When diffusion of the Si self-interstitial along the coincidence interface of tetragonal MoSi2(110) with bcc Ta(110) (3:7 surface unit cells, twist angle 24.7°, in-plane strain in Ta of 1.4% and -3.1%) is calculated with DFT (r2SCAN) (remark: this method missed its lab check; an idealized interface), the migration barrier in the easiest direction minus the bulk's, plus the segregation energy is -2.56 eV.

We ran DFT (PBEsol) on diffusion of the pair of substitutional Zn and a vacancy on Si sites along the coincidence interface of tetragonal MoSi2(110) with Ti-terminated TiN(111) (4:9 coincidence cell, rotation angle 0.1°, TiN strained by 0.9% and 0.6%) (remark: the same calculation in r2SCAN missed its lab check; an idealized interface; may be too low, as the bulk's cell is small) and found that its migration barrier in the easiest direction minus the bulk's, plus the segregation energy is -0.26 eV.